GGA-PBEsol run on Cu3Si (space group #194) finished: calculated band gap = 0.00 eV
HSE06 run on Nb2Ru (space group #164), P = 4 GPa finished: calculated band gap = 0.00 eV
HISS run on ordered Ba0.5Sr0.5SeO3 (space group #148) finished: calculated band gap = 6.48 eV
RS-DDH run on Al2GaSb3 (space group #156), P = 4 GPa finished: calculated band gap = 1.26 eV
WC run on ordered CaS0.5Se0.5 (space group #160) finished: calculated band gap = 2.08 eV
rSCAN run on Cl2Cs3F (space group #164) finished: calculated band gap = 5.52 eV
HSE06 run on Al6RhSr (space group #123) finished: calculated band gap = 0.00 eV
DSH run on ordered Sr0.5Ca0.5BiO3 (space group #146) finished: calculated band gap = 4.32 eV
r2SCAN+SOC run on ScCu4Cd (space group F-43m), +2.4% biaxial strain in the (110) plane finished: calculated band gap = 0.00 eV
HSE06 run on CsIrSe2 (space group R3m) finished: calculated band gap = 2.02 eV
AM05 run on AlAs6Ga4Sc (space group #156), lattice parameters set to ScGa4AlP6 values finished: calculated band gap = 0.79 eV
r²SCAN run on Mg3S2Se4Zn3 (space group #8) finished: calculated band gap = 2.56 eV
HSE06 run on B2CTe (space group #122) finished: calculated band gap = 0.93 eV
HSE06 run on O6Pb2Ti (space group #162) finished: calculated band gap = 2.42 eV
evGW@r2SCAN run on HfSSe (space group P3m1) finished: calculated band gap = 1.96 eV
r²SCAN run on NaSr2LaS4 (space group P2/m) finished: calculated band gap = 2.14 eV
optB88-vdW run on Br2INbO (space group #5) finished: calculated band gap = 1.05 eV
GW (G0W0 from r2SCAN) run on Au2KPSe4 (space group #23), P = 6 GPa finished: calculated band gap = 0.73 eV
r²SCAN run on Fr2K2OI2 (space group I4/mmm) finished: calculated band gap = 1.61 eV
DD-r2SCANH+SOC run on GaNbO4 (space group #12), (010) plane strained biaxially by +4.5% finished: calculated band gap = 6.35 eV
r2SCAN+D3(BJ)-ATM run on KRb2Cu3P2 (space group R-3m) finished: calculated band gap = 1.60 eV
OFR2 run on Nb2TiSiC4 (space group P3m1), +1.5% shear strain between [1-100] and [0001] finished: calculated band gap = 0.00 eV
r2SCAN+SOC run on AgAu2In6Ni3 (space group #148), (0001) plane strained biaxially by +4.5% finished: calculated band gap = 0.00 eV
HSE06 run on Al4Nb5TiW2 (space group #107), shear strain of +2.4% between the [110] and [001] directions finished: calculated band gap = 0.00 eV
r2SCAN+SOC run on CaCdCu4O6 (space group #25), (100) plane strained biaxially by -1.5% finished: calculated band gap = 0.00 eV
optB88-vdW run on P3Sc4Se (space group #221) finished: calculated band gap = 0.00 eV
HSE06 run on AuPbPr (space group #186) finished: calculated band gap = 0.00 eV
LDA run on Mg3Sc2 (space group #166) finished: calculated band gap = 0.00 eV
HSE06 run on CaCsH4Rb (space group #107), shear strain of +3% between the [100] and [001] directions finished: calculated band gap = 4.14 eV
HISS run on Ag3Pd5 (space group #65), uniaxial strain ε = -0.8% along [010] finished: calculated band gap = 0.00 eV
HSEsol run on CsMg2Cd2As3 (space group Pmmm) finished: calculated band gap = 1.23 eV
HSE06 run on Al3GaIn2Sb6 (space group #156) finished: calculated band gap = 0.60 eV